DFT results

When Ge$_3$As$_2$P (C2/m, monoclinic) is calculated with r²SCAN+rVV10, Reuss's bound at 300 K, the vdW-corrected r2SCAN Reuss bound on the bulk modulus at T = 300 K is 21.8 GPa.

When pilsenite (Bi4Te3) (R-3m) is calculated with r²SCAN+rVV10, Reuss's bound at 300 K, the vdW-corrected r2SCAN Reuss bound on the bulk modulus at T = 300 K is 29.7 GPa.

When zinc-blende ZnS (F$\bar{4}$3m, cubic) is calculated with r²SCAN+rVV10, Reuss's bound at 300 K, the vdW-corrected r2SCAN Reuss bound on the bulk modulus at T = 300 K is 79.0 GPa. In the lab, it shows a bulk modulus of 77.6 GPa (zincblende).

We ran r²SCAN+rVV10, Reuss's bound at 300 K on anti-Th3P4-type Bi$_3$Pr$_4$ and found that its vdW-corrected r2SCAN Reuss bound on the bulk modulus at T = 300 K is 54.4 GPa.